Q: What does r2SCAN+U give for PbMo3(BO3)4 (C2)?
A: The nearest-neighbour B–O distance is 1.34 Å, the nearest-neighbour Mo–O distance is 1.99 Å and the nearest-neighbour Pb–O distance is 2.50 Å.

Task: estimate the DFT (r2SCAN) result for LaIr4In2Ge4 (I-42m) (remark: metallic, and in good metals electrons carry most of the heat).
Answer: ratio of bulk modulus to shear modulus 2.48, speed of sound (longitudinal) 4.59 km/s, shear sound velocity 2.35 km/s, vm 2.63 km/s, Debye temperature θD 293 K and minimum lattice thermal conductivity 0.72 W m-1 K-1